Simulation summary

Zr3Ag3S8 (space group R-3m) by HSE12s -> near-Fermi-level density of states (DOS, window half-width ≈ 0.4 eV) 0.253 states/eV per atom
Ta5Ru6Cu (space group Immm) by rev-vdW-DF2 -> near-Fermi-level density of states (DOS, window half-width ≈ 0.4 eV) 0.750 states/eV per atom
CdSe (space group Fm-3m) by GGA-PBEsol -> near-Fermi-level density of states (DOS, window half-width ≈ 0.4 eV) 0.338 states/eV per atom
Ti2PtNiCu2Al2 (space group P-4m2), neutral Ti_Ni defect, 32-atom cell by r²SCAN (remark: doubtful) -> near-Fermi-level density of states (DOS, window half-width ≈ 0.4 eV) 0.479 states/eV per atom, net magnetic moment of the simulation cell (spin only) 3.59 μB, highest spin moment of any atom 1.263 μB
La8Ga2Si (space group P-1), neutral Ga_i defect, 33-atom cell by r2SCAN+SOC -> near-Fermi-level density of states (DOS, window half-width ≈ 0.4 eV) 1.000 states/eV per atom
Mg2RhNiSb2 (space group C2/c), Si_Sb defect, 1 in 8 by HSE -> near-Fermi-level density of states (DOS, window half-width ≈ 0.4 eV) 0.361 states/eV per atom
IrPt (space group P4/nmm), neutral V_Pt defect, 32-atom cell by r²SCAN -> near-Fermi-level density of states (DOS, window half-width ≈ 0.4 eV) 1.087 states/eV per atom
Ti8AlS9 (space group Cc), middle pair by GFN1-xTB (tight binding) -> near-Fermi-level density of states (DOS, window half-width ≈ 0.4 eV) 2.382 states/eV per atom
Cu2ZnO3 (space group Pmmn) by WC -> near-Fermi-level density of states (DOS, window half-width ≈ 0.4 eV) 0.344 states/eV per atom
MnPt3Al2 (space group P4/mmm), Co_Pt defect (next to 8 Al and 4 Pt), 1 in 12 by GGA-PBEsol -> near-Fermi-level density of states (DOS, window half-width ≈ 0.4 eV) 0.335 states/eV per atom, net magnetic moment of the simulation cell (spin only) 0.000 μB, highest spin moment of any atom 3.696 μB
Ti2NbZn (space group P4/mmm) by r2SCAN+SOC -> near-Fermi-level density of states (DOS, window half-width ≈ 0.4 eV) 0.962 states/eV per atom
B2 RuAl (space group Pm-3m), Re substituting for Ru, 1 in 16 by HSE -> near-Fermi-level density of states (DOS, window half-width ≈ 0.4 eV) 0.489 states/eV per atom